r2SCAN+rVV10 gives B1-phase AlN with Ga occupying 12.5% and Gd occupying 12.5% of cation sites (stress-free, one quasi-random Al36Ga6Gd6N48 cell) (remark: this method missed its lab check) a total energy difference with respect to the wurtzite phase of 443.0 meV per formula unit.

HSE06 on r2SCAN+rVV10 geometries predicts that B1-phase GaN with Zn occupying 8.33% and Ge occupying 8.33% of cation sites (stress-free, one quasi-random Ga40Zn4Ge4N48 cell) (remark: the same calculation in r2SCAN+rVV10 missed its lab check) has a total energy difference with respect to the wurtzite phase of 897.1 meV per formula unit.

LDA gives (Be, Sn) co-doped layered hexagonal AlN with 8.33% Be and 8.33% Sn on the cation sites, layers held flat (stress-free, one quasi-random Al40Be4Sn4N48 cell) (remark: not checked against measurements) a total energy difference with respect to the wurtzite phase of 226.2 meV per formula unit.

r2SCAN gives (Li, Ta) co-doped layered hexagonal AlN with 4.17% Li and 4.17% Ta on the cation sites, layers held flat (stress-free, one quasi-random Al44Li2Ta2N48 cell) (remark: not checked against measurements) a total energy difference with respect to the wurtzite phase of 163.7 meV per formula unit.